Simulation summary

PBEsol predicts that Cr3Pd (Pm-3n, No. 223) has a density of 8.973 g/cm³, a mean distance to the nearest neighbour of 2.366 Å, a lattice constant a of 4.597 Å and a mean distance from Cr to its 14 nearest neighbours of 2.671 Å.

r²SCAN predicts that HfPt5Pb2 (I4/mmm, No. 139) has a density of 17.76 g/cm³, a mean distance to the nearest neighbour of 2.901 Å, a lattice constant a of 7.099 Å, a lattice constant c of 5.819 Å, a mean distance from Hf to its 12 nearest neighbours of 3.010 Å and a mean distance from Pt to its 12 nearest neighbours of 3.010 Å.

r²SCAN predicts that Y8RuIrSe6 (Immm) has a density of 6.269 g/cm³, a mean distance to the nearest neighbour of 2.800 Å, a lattice constant a of 8.014 Å, a lattice constant b of 8.437 Å, a lattice constant c of 11.58 Å and a mean distance from Ir to its 6 nearest neighbours of 2.768 Å.

r²SCAN gives HfZr3InBi (Amm2, No. 38) a density of 9.407 g/cm³, a mean distance to the nearest neighbour of 3.089 Å, a mean distance from Hf to its 14 nearest neighbours of 3.312 Å and a mean distance from Zr to its 14 nearest neighbours of 3.311 Å.

r²SCAN predicts that Y8C2Se3S (C2/m, No. 12) has a density of 4.888 g/cm³, a mean distance to the nearest neighbour of 2.594 Å, a lattice constant a of 13.57 Å, a lattice constant b of 7.705 Å, a lattice constant c of 7.951 Å and a β of the conventional cell of 124.9 °.

r²SCAN predicts that CsNaMgCdSb2 (Cm, No. 8) has a density of 4.554 g/cm³, a mean distance to the nearest neighbour of 3.106 Å, a mean distance from Cd to its 7 nearest neighbours of 3.016 Å and a mean distance from Mg to its 7 nearest neighbours of 3.043 Å.

r²SCAN gives InGaP2 (P4/mmm, No. 123) a density of 5.406 g/cm³, a mean distance to the nearest neighbour of 2.665 Å, a mean distance from In to its 6 nearest neighbours of 2.665 Å and a mean distance from Ga to its 6 nearest neighbours of 2.665 Å.

r²SCAN predicts that Ti2Pt6Cu3Ag (Cm) has a density of 15.02 g/cm³, a mean distance to the nearest neighbour of 2.658 Å, a lattice constant a of 7.942 Å, a lattice constant b of 7.346 Å, a lattice constant c of 6.255 Å and a β of the conventional cell of 108.5 °.